Computed values

Q: What does DFT (PBE) give for Mg2TiGeO6 (space group R3)?
A: The volume is 10.3 Å³/atom.

Q: What does DFT (PBEsol) give for GdLaPd4 (space group F-43m) (-1% biaxial strain in the (001) plane)?
A: The density is 10.68 g/cm³, the mean distance to the nearest neighbour is 2.836 Å, the shortest distance from La to its first shell of neighbours is 3.158 Å, the longest distance from La to its first shell of neighbours is 3.316 Å and the strain normal to the (001) plane is 1.314 %.

Task: estimate the PET-MAD-S 1.6+D3(BJ) (machine-learned potential) result for fluorite CaF2.
Answer: shear modulus (Hill average) 31.10 GPa, Young's modulus (Hill average) 83.44 GPa, elastic constant C11 148.4 GPa, elastic constant C12 57.39 GPa and elastic constant C44 24.00 GPa
Experiment gives it a shear modulus of 44.4 GPa (fluorite), a Young's modulus of 114 GPa (single crystal), a C11 of 164.4 GPa (single crystal, 293 K, ultrasonic), a C12 of 44.8 GPa (single crystal) and a C44 of 33.7 GPa (single crystal, 298 K, adiabatic).

Task: estimate the MACE-MPA-0 (machine-learned potential) result for ordered Ta0.5Nb0.5P (space group Imm2) (+0.5% [010] uniaxial strain).
Answer: volume 15.5 Å³/atom

Task: estimate the PBE0@PBE result for ordered ZnS0.5Se0.5 (space group P-4m2) (+2.4% [001] uniaxial strain).
Answer: computed band gap 3.18 eV

Task: estimate the PBE+U result for K2CoGaF7 (space group Imma).
Answer: largest spin moment on one atom 2.810 μB

Q: What does DFT (PBEsol) give for Al3PAs2 (space group Imm2) (in the Ga3PAs2 lattice)?
A: The mean distance to the nearest neighbour is 2.390 Å and the mean distance from the Al site to its 4 nearest neighbours is 2.418 Å.

Task: estimate the DFT (r2SCAN) result for defect chalcopyrite ZnGa2S4.
Answer: hole mass (harmonic mean over directions) 0.490 m_e

Q: What does DFT (PBEsol) give for Co3Cu3Sn2 (space group Pmm2) (-1.2% [100] uniaxial strain)?
A: The volume is 12.9 Å³/atom.

Q: What does DFT (PBEsol) give for Ca2Mg2OF6 (space group Pmmn) (under biaxial strain of -1% in the (001) plane) (remark: doubtful)?
A: The hole mass (harmonic mean over directions) is 8.236 m_e.

Task: estimate the DFT (PBE) result for ordered Ge2.5Si0.5N4 (space group Pm) (+0.75% [010] uniaxial strain).
Answer: lattice constant a 8.021 Å, lattice constant b 3.101 Å, lattice constant c 8.038 Å, density 4.821 g/cm³, mean distance to the nearest neighbour 1.823 Å and shortest distance from Si to its first shell of neighbours 1.747 Å

Q: What does DFT (PBE) give for ordered Ba2Hf1.5Zr0.5O5S (space group P4mm) ((001) in-plane biaxial strain of +2%, no out-of-plane cell relaxation)?
A: The mean distance to the nearest neighbour is 2.336 Å, the shortest distance from Ba to its first shell of neighbours is 2.947 Å and the longest distance from Ba to its first shell of neighbours is 3.052 Å.